First-principles data

At the r2SCAN level, an H atom (neighbours Ga at 1.65 Å (which has 4 O), Zn at 1.75 Å (3 O); nearest O at 2.80 and 2.82 Å) at an O vacancy holding one H (charge 0; as H on metal; the missing O was bonded to 1 In, 1 Ga and 1 Zn; nearest metals Ga at 1.7 Å, Zn at 1.9 Å, Zn at 2.9 Å, In at 3.1 Å and In at 3.6 Å) in InGaZnO₄ (amorphous, low density, 5.24 g/cm³) (remark: a learned potential made the glass; it may ionize in a larger cell) shows a net s spin on the atom (in its PAW sphere) of 0.002 electrons.